Te₂Se (P6₃mc), ultrathin sheet, layer count 2 | HISS+SOC | calculated electronic band gap: 0.4 eV